DFT results

Crystal	Space group	System	Method	Result
VTaO4 (vanadium tantalum oxide)	Cmmm, #65	at 20 GPa	MS2	magnetic moment per atom 0.32 μB/atom
Sc3AlO6 (scandium aluminum oxide)	R-3, #148	-	DFT (r2SCAN)	ΔEf -3.68 eV/atom
K2AgVSe4 (potassium silver vanadium selenide)	Fddd, #70	-3% biaxial strain in the (001) plane	SevenNet-0 (machine-learned potential)	E_strained − E_unstrained 5.522 meV/atom; average in-plane stress (tensile positive) -1.034 GPa
ZnGeTi2O6	R3, #146	-	DFT-PBE	calculated direct gap Eg,dir 1.993 eV